DFT results

| formula | symmetry | theory | formation energy [eV/atom] |
|---|---|---|---|
| Sr$_{4}$GeSeI$_{2}$ | P2/m, #10 | optB88-vdW | -1.61 |